ordered Hf0.5Zr0.5O2 [Pc], Ta_{Hf}–Ga_{Hf} complex, polar orthorhombic phase, Hf and Zr in alternate (001) planes, charge -2, atom: Ga with 5 O at 1.99 to 2.47 Å, part of the defect
functional: r2SCAN ΔSCF
remark: such values missed their lab check, which had only other elements
Ga 2p core-level binding energy shift relative to substitutional Ga on the Hf site in charge state -1: -1.84 eV
initial-state contribution to the Ga 2p core-level shift relative to substitutional Ga on the Hf site in charge state -1: -1.10 eV
final-state component of the Ga 2p CLS (vs. Ga_Hf with q = -1): -0.74 eV

non-crystalline In-Ga oxide of metal composition In:Ga = 1:2, Ga atom (with a share of the trapped electrons; neighbours O at 1.86, 1.93 and 2.01 Å; nearest metal Ga at 2.59 Å; 2.78 Å from the defect) at interstitial H (charge -1; as a hydroxyl; nearest metals Ga at 2.5 Å, In at 2.7 Å, Ga at 2.8 Å, Ga at 3.0 Å and In at 3.1 Å)
functional: HSE06 ΔSCF on r2SCAN geometries
remark: not checked against measurements; a learned potential made the glass; metals trap two of the electrons, and in HSE06 such forms are almost never as stable as charge +1; without the cell's charged background, about 0.2 eV higher per unit of positive charge
Ga 2p core-level shift (CLS) from the mean Ga binding energy in the pristine film: -0.83 eV

amorphous In-Ga oxide (In:Ga = 1:5), Ga atom (neighbours O at 1.82, 1.91, 1.91, 1.95 and 1.96 Å; nearest metal Ga at 2.87 Å), defect-free, quenched sample 5
functional: r2SCAN ΔSCF
remark: not checked against measurements; a learned potential made the glass
Ga 2p core-level shift (CLS) from the mean Ga binding energy in the pristine film: -0.40 eV

zincblende gallium monophosphide [F-43m], Cu_{Ga} defect, charge -2, atom: Ga with 4 P at 2.32 to 2.38 Å, 3.8 Å from the defect
functional: r2SCAN ΔSCF
remark: such values missed their lab check, which had only other elements; one k-point can split like atoms by about 0.3 eV
change in gallium 2p binding energy from its perfect-crystal value: -0.70 eV
Ga 2p initial-state CLS vs. defect-free bulk: -0.68 eV
core-hole screening component of the gallium 2p XPS chemical shift vs. the defect-free crystal: -0.02 eV

HfO2 on GaN(0001), Ga atom (bonded to 3 N at 1.87 to 1.88 Å; 0.0 Å from the defect's centre; 1.2 Å into the GaN from the interface at the Ga face (0001) of GaN) at a Ga dangling bond (backed by three N) (charge +1; 1.2 Å into the GaN from the interface at the Ga face (0001) of GaN) in a stack
functional: PBEsol ΔSCF on HSE06 geometries
remark: atoms' shifts narrowly missed their lab check; one small model of the interface
Ga 2p core-level shift (CLS) from the mean binding energy inside the GaN in the absence of the defect: 1.23 eV
Ga 2p initial-state shift with respect to the average binding energy in the interior of the GaN without the defect: 1.25 eV
Ga 2p core-level shift due to final-state screening, measured from the interior average of the GaN with the defect absent: -0.02 eV

all-amorphous HfO2-on-InGaZnO4 stack, Ga atom (bonded to 5 O at 1.85 to 2.20 Å; 3.3 Å from the defect's centre; 4.1 Å into the amorphous InGaZnO4 from the interface) at interstitial H (charge +1; 6.8 Å into the amorphous InGaZnO4 from the interface) in a stack
functional: PBEsol ΔSCF on HSE06 geometries
remark: atoms' shifts narrowly missed their lab check; one small model of the interface
Ga 2p core-level shift relative to the same atom in the defect-free structure: 0.44 eV
Ga 2p binding-energy shift excluding final-state screening, vs. the same atom with no defect: 0.41 eV
final-state contribution to the Ga 2p core-level shift relative to the same atom without the defect: 0.03 eV

tetragonal germanium(IV) oxide, V_{O}–Ga_{Ge} complex, charge -1, atom: Ga with 5 O at 1.87 to 1.91 Å, part of the defect
functional: HSE06 ΔSCF on r2SCAN geometries
remark: such values missed their lab check, which had only other elements
Ga 2p core-level binding energy shift relative to substitutional Ga on the Ge site in charge state -1: 0.36 eV

amorphous In-Ga-Zn oxide (In:Ga:Zn = 2:1:3), Ga atom (neighbours O at 1.81, 1.88, 2.14 and 2.14 Å; H at 1.65 Å; nearest metal Zn at 2.94 Å; 1.65 Å from the defect) at an O vacancy holding one H (charge +1; as H on metal; the missing O was bonded to 2 In, 1 Ga and 1 Zn; nearest metals Ga at 1.7 Å, In at 2.2 Å, In at 2.5 Å, Zn at 2.5 Å and Ga at 3.2 Å)
functional: r2SCAN ΔSCF
remark: not checked against measurements; a learned potential made the glass; without the cell's charged background, about 0.2 eV higher per unit of positive charge
Ga 2p core-level shift (CLS) from the mean Ga binding energy in the pristine film: 0.20 eV

a-In–Ga–Zn–O with cation ratio In:Ga:Zn = 1:4:1, Ga atom (neighbours O at 1.85, 1.86, 1.89 and 1.93 Å; nearest metal Ga at 2.87 Å; 2.38 Å from the defect) at interstitial H (charge +1; as a hydroxyl; nearest metals Ga at 2.4 Å, Ga at 2.6 Å, In at 2.6 Å, Zn at 2.8 Å and In at 3.3 Å)
functional: LAK ΔSCF on r2SCAN geometries
remark: not checked against measurements; a learned potential made the glass; includes a lasting rearrangement of the glass; without the cell's charged background, about 0.2 eV higher per unit of positive charge
Ga 2p core-level shift (CLS) from the mean Ga binding energy in the pristine film: 0.38 eV

amorphous In-Ga-Zn oxide (In:Ga:Zn = 1:3:2), nearest metal to an H on metal at an O vacancy holding two H (charge 0)
functional: HSE06 ΔSCF on r2SCAN geometries
remark: not checked against measurements; a learned potential made the glass; some sites aren't minima in HSE06; some sites include a lasting rearrangement of the glass
Ga 2p XPS binding-energy shift from the element's average in the defect-free film (mean over 10 Ga-occupied sites): 0.06 eV
minimum Ga 2p core-level shift (CLS) across 10 Ga sites, referenced to the mean Ga binding energy in the defect-free film: -0.42 eV
Ga 2p chemical shift with respect to the average Ga 2p binding energy in the defect-free film, highest of 10 sites where that atom is gallium: 0.55 eV
1-sigma scatter of the Ga 2p core-electron binding energy shift (ΔCEBE) across 10 sites where the atom concerned is gallium: 0.32 eV

α-aluminum(III) oxide [R-3c], Hf_{Al}–Ga_{Al} complex, charge +1, atom: Ga with 6 O at 1.88 to 2.11 Å, part of the defect
functional: HSE06 ΔSCF on r2SCAN geometries
remark: such values missed their lab check, which had only other elements
Ga 2p core-level binding energy shift relative to substitutional Ga on the Al site in charge state 0: 0.59 eV

non-crystalline In-Ga oxide of metal composition In:Ga = 1:1, Ga atom (neighbours O at 1.80, 1.83, 1.84 and 2.00 Å; nearest metal Ga at 2.77 Å; 2.45 Å from the defect) at an O vacancy (charge +2; the missing O was bonded to 1 In and 2 Ga; nearest metals In at 2.2 Å, Ga at 2.4 Å, Ga at 2.8 Å, In at 2.9 Å and In at 3.4 Å)
functional: r2SCAN ΔSCF
remark: not checked against measurements; a learned potential made the glass; includes a lasting rearrangement of the glass; without the cell's charged background, about 0.2 eV higher per unit of positive charge
Ga 2p core-level shift (CLS) from the mean Ga binding energy in the pristine film: 0.45 eV